When a (100) film of SrAg2GaSi (about 9 Å thick (on the ordered crystal's own axes), with Au for the outermost Ag) is calculated with TM, the calculated band gap is 0.00 eV.
When the (010) surface of Sc2HfPd3Ge3 (space group Amm2) (11.6 Å film) is calculated with DFT-r2SCAN, the calculated band gap is 0.00 eV.
We ran TM on a (0001)-oriented surface of hexagonal TaRh₃ (space group P6₃/mmc) (film thickness 8.8 Å) and found that its calculated band gap is 0.00 eV.
When SrAg4Zn (space group P-6m2) is calculated with r2SCAN+SOC, the calculated band gap is 0.00 eV.
We ran HISS on a (010)-oriented surface of monoclinic Pb₃CdSSe₃ (space group Cm) (film thickness 6.3 Å) and found that its calculated band gap is 1.10 eV.
We ran HISS+SOC on a (010)-oriented surface of monoclinic LaBiO₃ (space group P2₁/c) (film thickness 6.3 Å) and found that its calculated band gap is 3.97 eV.
When tetragonal Ta₂Nb₂CrN₅ (space group I4mm) is calculated with OFR2 (remark: not the ground state), the calculated band gap is 0.00 eV.
We ran DFT-r2SCAN on a (10-10)-oriented surface of hexagonal Hf₂RuAl₃ (space group P6₃/mmc) (film thickness 4.5 Å) and found that its calculated band gap is 0.00 eV.
When tetragonal CoNi₄Si₁₀ (space group I4/m) is calculated with DFT-HSE06, the calculated band gap is 0.00 eV.
We ran DFT-PBEsol on tetragonal SnCd₃Se₄ (space group I-42m) and found that its calculated band gap is 0.86 eV.
We ran HISS on a (110)-oriented surface of tetragonal Rh₃Pd (space group P4/mmm) (film thickness 7.6 Å) and found that its calculated band gap is 0.00 eV.
When a (100)-oriented surface of monoclinic Pd₄AuIn (space group C2/m) (film thickness 16.8 Å) is calculated with HISS, the calculated band gap is 0.00 eV.